{"formula": "orthorhombic calcium bismuth tantalate", "xc": "r2SCAN", "remark": "without LO-TO splitting", "ω_max(Γ) [cm-1]": 902}
{"formula": "Ag₄SiO₄ (silver orthosilicate)", "sg": "P4₂/n, No. 86", "xc": "r2SCAN", "remark": "without LO-TO splitting", "ω_max(Γ) [cm-1]": 885}
{"formula": "CaAu₂SnSe₄", "sg": "I222, No. 23", "xc": "r²SCAN + spin-orbit coupling", "σ_a/τ (undoped, 600 K) [×10¹⁸ per Ω m s]": 1.2e-05, "σ_a/τ (undoped, 900 K) [×10¹⁸ per Ω m s]": 0.0014, "ratio of b-axis electrical conductivity to relaxation time at 600 K without doping [×10¹⁸ per Ω m s]": 1.6e-05, "ratio of b-axis electrical conductivity to relaxation time at 900 K without doping [×10¹⁸ per Ω m s]": 0.0020, "undoped electrical conductivity over relaxation time along the c axis at 600 K [×10¹⁸ per Ω m s]": 8.9e-06, "undoped electrical conductivity over relaxation time along the c axis at 900 K [×10¹⁸ per Ω m s]": 0.0013}
{"formula": "IrSbSe4", "sg": "C2/m", "case": "holes", "xc": "r²SCAN + spin-orbit coupling", "remark": "The undoped crystal's own electrons and holes change the coefficient by 10 μV/K or more up to 10¹⁸ per cm³ at 600 K and up to 10¹⁹ at 900 K, and the second set's often at heavier doping and lower temperature too. Those values hang on the gap, and on giving electrons and holes the same relaxation time. r2SCAN usually makes a gap too narrow. HSE06 gives these bands a gap of 0.95 eV", "300 K Seebeck coefficient when doped to 1e+18 carriers per cubic centimeter [uV/K]": 499, "300 K Seebeck coefficient when doped to 1e+19 carriers per cubic centimeter [uV/K]": 303, "300 K Seebeck coefficient when doped to 1e+20 carriers per cubic centimeter [uV/K]": 126, "300 K Seebeck coefficient when doped to 1e+21 carriers per cubic centimeter [uV/K]": 72}
{"formula": "CaBiO₃", "sg": "R3, No. 146", "case": "calculated at 300 K", "xc": "r2SCAN", "force from third-order IFCs as % of that from second-order IFCs at classical thermal displacements": 17, "Γ_4ph as a percentage of Γ_total for heat-carrying phonons": 7, "wave-like tunneling share of κ_L in percent": 10}
{"formula": "WMo₂Se₂S₄", "sg": "P3m1, No. 156", "xc": "r²SCAN+rVV10", "Mo–S nearest-neighbor distance [Å]": 2.41, "W–Se nearest-neighbor distance [Å]": 2.51}
{"formula": "Ba2InAsS5", "sg": "Cmc21", "xc": "r2SCAN", "powder d_eff [pm/V]": 6.57, "maximum SHG coefficient d for parallel pump and harmonic polarizations [pm/V]": 10.0, "Miller's ratio [pm/V]": 0.038}
{"formula": "BaCaN₄", "sg": "C2, No. 5", "xc": "HSE06", "high-frequency dielectric constant": 8.47, "refractive index n": 2.91, "birefringence": 0.692, "normal-incidence reflectance below the band gap": 0.239, "electronic polarizability α_e [Å³ per formula unit]": 16.0}